{"formula": "ZrSnTe₄(110) surface", "sg": "Imma", "case": "8.4 Å thick", "xc": "DFT (PBEsol)", "surface energy [J/m²]": 0.28}
{"formula": "ZrTaIr₂(110) surface", "sg": "P4/mmm", "case": "4.2 Å thick", "xc": "HSE06 hybrid DFT", "calculated band gap [eV]": 0.00}